Simulation summary

Task: estimate the LAK on r²SCAN geometries result for an O atom (bonded to 2 In and 1 Ga at 1.84 to 2.16 Å) in non-crystalline InGaZnO4 formed by cooling at 270 kelvin per picosecond (quenched sample no. 7, free of defects) (remark: such values missed their lab check; a learned potential made the glass).
Answer: oxygen-17 quadrupolar coupling C_Q 5.17 MHz